AuCoO2 (space group P6_3/mmc), zinc replacing cobalt (ZnCo), on 1 of 8 sublattice sites by r2SCAN (remark: doubtful: the moment doesn't fit the electron count, so bands are partly filled on this k-mesh) → total spin magnetic moment of the cell 0.749 Bohr magnetons, maximum local spin moment 0.057 Bohr magnetons
SiSe2 (space group P21/c), Sb substituting for Se (site 2 of 4), 1 in 16 by r2SCAN+D4 → total spin magnetic moment of the cell 1 Bohr magnetons, maximum local spin moment 0.331 Bohr magnetons
EuF3 (space group Pnma), Ti substituting for Eu, 12.5% Ti by PBEsol → total spin magnetic moment of the cell 43 Bohr magnetons, maximum local spin moment 6.122 Bohr magnetons
calcium titanate-type MgAl2O4, platinum replacing aluminum (PtAl), on 1 of 12 sublattice sites by AM05 → total spin magnetic moment of the cell 0.999 Bohr magnetons, maximum local spin moment 0.583 Bohr magnetons
demicheleite-(Cl) (BiSCl) (space group Pnma), Sb substituting for S, 12.5% Sb by rev-vdW-DF2 (remark: doubtful: it relaxed to a cell whose proportions differ from the given one's by over 8%) → total spin magnetic moment of the cell 0.998 Bohr magnetons, maximum local spin moment 0.168 Bohr magnetons
Ba2BiTaO6 (space group C2/m), ruthenium replacing bismuth (RuBi), on 1 of 4 sublattice sites by vdW-DF-cx → total spin magnetic moment of the cell 0.997 Bohr magnetons, maximum local spin moment 0.702 Bohr magnetons
MgCd4ZnTe6 (space group P3m1), antimony replacing tellurium (SbTe) (site 5 of 6), with 16.7% antimony by HSE03 (remark: doubtful: a missing or small moment may come from starting with too little spin, or none) → total spin magnetic moment of the cell 0.000 Bohr magnetons, maximum local spin moment 0.000 Bohr magnetons
BaWO4 (space group C2/c), vanadium replacing tungsten, on 1 of 4 sublattice sites by r2SCAN → total spin magnetic moment of the cell 0.999 Bohr magnetons, maximum local spin moment 0.232 Bohr magnetons
ordered Hf0.5Ti0.5O2 (space group Pnc2), neutral vacant hafnium site (VHf), 24 atoms per supercell by r2SCAN+SOC → total spin magnetic moment of the cell 3.999 Bohr magnetons, maximum local spin moment 0.644 Bohr magnetons, max. abs. orbital moment on a single atom 0.003 Bohr magnetons
HfSnSe2Te2 (space group P-3m1), vanadium replacing hafnium, on 1 of 4 sublattice sites by HSE06+D3(BJ) (remark: doubtful) → total spin magnetic moment of the cell 1.422 Bohr magnetons
KNa2NiO2 (space group I4/mmm), neutral vacant potassium site (VK), 30 atoms per supercell by r2SCAN+rVV10 → total spin magnetic moment of the cell 6 Bohr magnetons, maximum local spin moment 1.029 Bohr magnetons
MgVO3 (space group Cmcm), sodium replacing magnesium (Na_Mg), on 1 of 6 sublattice sites by HISS → total spin magnetic moment of the cell 5 Bohr magnetons, maximum local spin moment 0.802 Bohr magnetons
ordered Mg0.375Zn0.625S0.625Se0.375 (space group P3m1), neutral fluorine at an interstitial site (F_i), 48 atoms per supercell by LDA (remark: doubtful) → total spin magnetic moment of the cell 0.001 Bohr magnetons, maximum local spin moment 0.000 Bohr magnetons
delafossite ScCuO2 (space group R-3m), Ca substituting for Sc, 1 in 7 by r2SCAN+D3(BJ) → total spin magnetic moment of the cell 1 Bohr magnetons, maximum local spin moment 0.136 Bohr magnetons
Cd2Zn3S2Te3 (space group Cm), Ga substituting for Cd (next to 4 Te), 1 in 6 by r2SCAN+D3(BJ)-ATM (remark: doubtful: the moment doesn't fit the electron count, so bands are partly filled on this k-mesh) → total spin magnetic moment of the cell 0.778 Bohr magnetons, maximum local spin moment 0.174 Bohr magnetons
KBa2O6I (space group R-3), neutral fluorine at an interstitial site (F_i), 30 atoms per supercell by BEEF-vdW → total spin magnetic moment of the cell 0.999 Bohr magnetons, maximum local spin moment 0.442 Bohr magnetons